Calculated properties

TiNi<sub>12</sub>Ga<sub>3</sub> in P4/mmm by r²SCAN -> energy of formation -0.33 eV per atom
Ir2InGa2 in P4/mbm by r²SCAN (remark: metallic, and in good metals electrons carry most of the heat) -> bulk over shear modulus 3.37, longitudinal sound speed 4.34 km/s, transverse sound speed 2.00 km/s, mean sound speed 2.25 km/s, Debye temperature 267 K, minimum lattice thermal conductivity 0.73 W/(m K)
La5Pt4Au in Immm by r²SCAN -> mean Bader charge (La) 1.56 e, mean Bader charge (Pt) -1.62 e, mean Bader charge (Au) -1.33 e
CeP<sub>7</sub> in P2<sub>1</sub>/c by r²SCAN -> volume 20.2 Å³ per atom
Pb<sub>2</sub>InBr<sub>5</sub> in P2<sub>1</sub>/c by r²SCAN+rVV10 -> gap slope with pressure -142 meV/GPa, theoretical gap slope with log volume 3.70 eV, theoretical least direct gap slope with log volume 3.70 eV, hydrostatic bulk modulus 26.1 GPa
Pb2HgO2Cl2 in C2/m by r²SCAN+rVV10 shifted to the HSE06 gap -> refractive index at long wavelengths 2.22, electronic permittivity 4.92, refractive index at 589 nm 2.31, birefringence at long wavelengths 0.055, birefringence at 589 nm 0.058, Abbe number 18
Ca<sub>5</sub>MgAg<sub>6</sub> in Immm by r²SCAN -> field gradient Vzz (Mg) 0.42 ×10²¹ V/m², field gradient's asymmetry (Mg) 0.50, quadrupole coupling size (Mg) 2.02 MHz, highest NQR line (Mg) 0.579 MHz
Ca<sub>6</sub>Pd<sub>2</sub>N in P2<sub>1</sub>/c by r²SCAN -> magnetisation 0.015 T, spin polarisation at Fermi level -10 %
Y<sub>3</sub>Sb<sub>2</sub>As in I4/mmm by r²SCAN+rVV10 -> states at the Fermi level per eV per atom of its element (Y 4d) 0.13, states at the Fermi level per eV per atom of its element (Sb 5s) 0.001, states at the Fermi level per eV per atom of its element (Sb 5p) 0.089, states at the Fermi level per eV per atom of its element (As 4s) 0.00, states at the Fermi level per eV per atom of its element (As 4p) 0.055
Ba<sub>10</sub>LaBi<sub>9</sub>O<sub>30</sub> in P-1 by r²SCAN -> mean electron mass 0.67 electron masses
KNaCdO<sub>2</sub> in C2/m by HSE06 -> theoretical least direct gap 2.21 eV, theoretical band gap with spin-orbit coupling 2.17 eV
AgAuIn<sub>2</sub>S<sub>4</sub> in I-42m by r²SCAN+rVV10 -> hole mass (in the ab plane) 0.77 m_e, hole mass (along c) 0.85 m_e